Simulation summary

monoclinic CsMgAlP₂ (C2/m), lattice fixed to that of CsCdAlP₂ by HSE06 hybrid DFT => theoretical minimum direct band gap 2.316 eV
rhombohedral CsLuCl₂Br₂ (R3m), P = 2 GPa by HSE06@PBE => theoretical minimum direct band gap 5.895 eV